DFT results

Task: estimate the HSE06 result for Ca substituting for Ti (Ca_Ti) in half-Heusler TiPtGe (F4̄3m) (substituted fraction x = 1/8).
Answer: calculated widest DOS gap near the Fermi level E_F 1.232 eV and calculated electronic gap between occupied and empty levels 0.000 eV

Task: estimate the SCAN result for Hg substituting for Al (next to 1 As and 3 P) in Al6P5As (C222) (1 in 24).
Answer: calculated widest DOS gap near the Fermi level E_F 1.641 eV and calculated electronic gap between occupied and empty levels 0.000 eV